Calculated properties

triclinic Mg$_{4}$Hf$_{2}$Ti$_{2}$P$_{3}$N$_{5}$ [#1] | r2SCAN (remark: doubtful: the cell and its end members may not have kept one structure) | mixing enthalpy with respect to P-1 Mg$_{2}$HfTiN$_{4}$ and P-1 Mg$_{2}$HfTiP$_{4}$: 260.9 meV/atom
triclinic Mg$_{2}$HfTiP$_{2}$N$_{2}$ [#2] | MACE-MPA-0 (machine-learned potential) | mixing enthalpy with respect to P-1 Mg$_{2}$HfTiN$_{4}$ and P-1 Mg$_{2}$HfTiP$_{4}$: 418.0 meV/atom